First-principles data

Within HSE, ordered Mg2W1.5Mo1.5O8 (space group P3m1, trigonal) (temperature: 300) is found to have a lattice thermal conductivity in its best direction at 300 K by the Boltzmann equation in HSE06 of 20.35 W/(m K), a mean lattice thermal conductivity with one isotope of each element at 300 K by the Boltzmann equation in HSE06 of 16.75 W/(m K), a share of the heat-carrying phonons' scattering that is by four-phonon collisions at 300 K by the Boltzmann equation in HSE06 of 1.6 %, a free path beyond which half of the heat is carried at 300 K by the Boltzmann equation in HSE06 of 80.0 nm, a lattice thermal conductivity along a at 300 K by the Boltzmann equation in HSE06 of 20.35 W/(m K) and a lattice thermal conductivity along b at 300 K by the Boltzmann equation in HSE06 of 20.35 W/(m K).
Within HSE, ZnAlON (space group P3m1, trigonal) (temperature: 300, grain: 20) is found to have a lattice thermal conductivity in its best direction at 300 K by the Boltzmann equation in HSE06 of 67.59 W/(m K), a mean lattice thermal conductivity with one isotope of each element at 300 K by the Boltzmann equation in HSE06 of 67.10 W/(m K), a share of the heat-carrying phonons' scattering that is by four-phonon collisions at 300 K by the Boltzmann equation in HSE06 of 5.4 %, a free path beyond which half of the heat is carried at 300 K by the Boltzmann equation in HSE06 of 192.6 nm, a lattice thermal conductivity along a at 300 K by the Boltzmann equation in HSE06 of 67.59 W/(m K) and a lattice thermal conductivity along b at 300 K by the Boltzmann equation in HSE06 of 67.59 W/(m K).